DFT results

intermetallic AgZn2Al in R-3m by DFT-r2SCAN → formation enthalpy 0.0 eV per atom
thallium niobium selenide TlNbSe3 in Cmc2_1 by r2SCAN+rVV10 → crystallographic density D_x 6.67 g/cm³, energy relative to competing phases 57 meV/atom, E_coh per atom 4.17 eV per atom, Fermi-level density of states 0.12 per eV per atom
manganese aluminum nitride Mn3Al5N8 in P3m1 by DFT-r2SCAN → magnetic moment per atom 0.0 μB/atom
MnSi3P5 in P1 by DFT-r2SCAN → average volume per atom 16 Å³/atom
titanium iridium boride TiIr2B2 in C2/m, NM calculation by DFT-r2SCAN → crystallographic density D_x 13.10 g/cm³, E_coh per atom 6.80 eV per atom, Fermi-level density of states 0.524 per eV per atom
Se9S in P3_121 by r2SCAN+rVV10 → shear modulus 11 GPa, Young modulus 28 GPa
MgS in P63/mmc by DFT-r2SCAN → r2SCAN electronic dielectric constant 4.05 [experimental value: MgS (rock-salt, Fm-3m): electronic permittivity = 5.11]
Y3AlPo6 in Cmc2_1 by DFT-r2SCAN → formation enthalpy -1.0 eV per atom